We ran r²SCAN+rVV10 with HSE06 band edges on Tm on the Cs site (TmCs) in CsS2Tm (space group No. 166) (remark: further charges may be stable) and found that its number of unpaired electrons outside 4f shells in charge state +2 is 0.00 and its number of unpaired electrons outside 4f shells in charge state +1 is 1.
We ran HSE on the BaRbS4Ta(100) surface (space group No. 62) (top layer Rb, then 2 S, S, Ta and BaS, from the bulk band edges) and found that its electron affinity (EA) is 2.6 eV.